rev-vdW-DF2 gives the reaction CH3CHCH* → CH2CHCH* + H* on Al-terminated Ni2Al3(10-11) (remark: not checked against measurements) a reaction energy at infinite separation of the adsorbed species of -0.33 eV. rev-vdW-DF2 predicts that the reaction COOH* → CO₂* + H* on Al-terminated D023-ZrAl₃(110) (remark: not checked against measurements) has a reaction energy at infinite separation of the adsorbed species of -0.13 eV. optB88-vdW//rev-vdW-DF2 predicts that the reaction Rh(Cp)* + O* → Rh* + cyclo[CH(O)CHCHCHCH]* on Rh(100) (remark: this method puts whole depositions too far uphill) has a reaction energy at infinite separation of the adsorbed species of 0.39 eV. HSE06-D3(BJ)//r2SCAN+rVV10 gives the etch step (*N)2(*NH)SiCl + HF(g) + NH3(g) → (*N)2SiClF + *NH2 + NH3(g) (HF breaking the Si-N back bond (to *NH), with NH3 as the proton's relay) on β-Si₃N₄(0001) with Cl and NH coverages of 6.0 and 6.0 nm⁻² (computational cell spanning 1.50 nm² in the surface plane) (remark: not checked against measurements; other bonds change too; the path runs on past a lower adduct) a ΣE(isolated products) − ΣE(isolated reactants) of 1.43 eV, a ΔE (separated reactants → adsorbed products) of 1.25 eV and a desorption energy of the gas-phase product of 0.19 eV. r2SCAN+rVV10 gives the etch step (*Si)SiHF2 + H(g) → *Si• + SiH2F2(g) (H• breaking the last Si-Si back bond) on (111) surface of silicon with one H atop every top-layer Si atom (simulation cell with a 1.15 nm² cross-section parallel to the surface) (remark: not checked against measurements) an energy change of reaction, separated reactants to products after desorption of -1.07 eV, a ΔE_rxn (separated reactants → adsorbed products, before desorption) of -1.26 eV and an E_des of the gaseous product of 0.20 eV. rev-vdW-DF2 predicts that the reaction Ir(CH2CHCHCH2)(Cp)* → Ir(CH2CHCHCH2)* + (Cp)* on Ir(100) (remark: this method puts whole depositions too far uphill) has a reaction energy at infinite separation of the adsorbed species of -4.43 eV. optB88-vdW//rev-vdW-DF2 gives the reaction N2H4* → NH2NH* + H* on Mo(321) precovered with 6.3 Br per nm² (1.11 nm² cell) (remark: not checked against measurements) a reaction energy at infinite separation of the adsorbed species of -0.79 eV. rev-vdW-DF2 gives AlHI(a) → AlI(a) + H(a) on the Al-terminated (100) face of NiAl (remark: this method puts whole depositions too far uphill) a reaction energy at infinite separation of the adsorbed species of -0.32 eV. RPBE//rev-vdW-DF2 predicts that the elementary step CH₃NC(CH₃)NC* + * → CH₂NC(CH₃)NC* + H* on Co(0001) (remark: not checked against measurements) has a reaction energy at infinite separation of the adsorbed species of 0.43 eV. rev-vdW-DF2//r2SCAN+rVV10 gives the reaction SiCl2* → SiCl* + Cl* (decomposition of an adsorbed fragment; the group's Cl moves to a surface Ge atom that is two bonds from its site) bridging the two atoms of one dimer (Ge and Ge) on clean Ge(001)-(2×1) apart from the reaction site (cell cross-section 2.56 nm² parallel to the surface) (remark: not checked against measurements) a ΔE_rxn of 0.17 eV. rev-vdW-DF2 predicts that the loss of one N(CH₃)₂ ligand from Al(N(CH₃)₂)2(Me-amd)* to give Al(N(CH₃)₂)(Me-amd)* + N(CH₃)₂* on RuAl(110) (Al/Ru-terminated) (Me-amd: N,N'-dimethylacetamidinate) (remark: this method puts whole depositions too far uphill) has a reaction energy at infinite separation of the adsorbed species of -0.29 eV. optB88-vdW//rev-vdW-DF2 predicts that the elementary step N₂O* ⟶ NO* + N* on a Ru(0001) surface precovered with 1,5-cyclooctadiene at 1.3 nm⁻² (1.59 nm² cell, cod: 1,5-cyclooctadiene) (remark: not checked against measurements) has a reaction energy at infinite separation of the adsorbed species of -2.18 eV.